Within r2SCAN+rVV10//rev-vdW-DF2, the reaction BBr2* → BBr* + Br* on Mo(111) (remark: the same calculation in rev-vdW-DF2 missed its lab check; no saddle was found on the path; a reactant or product has no intact minimum; further bonds break past the saddle) is found to have a proposed-path barrier height above the adsorbed initial state of 0.00 eV. the surface reaction HCOOH(ads) → COOH(ads) + H(ads) on Cp-covered Ru(10-15) (1.8 Cp nm⁻²) (1.69 nm² cell) was studied in r2SCAN+rVV10//rev-vdW-DF2 (remark: the same calculation in rev-vdW-DF2 missed its lab check on clean surfaces' barriers; no saddle, as the path falls straight to the products), where its proposed-path barrier height above the adsorbed initial state equals 0.01 eV and its energy at the proposed path's maximum minus that of the non-interacting adsorbed products equals 0.88 eV.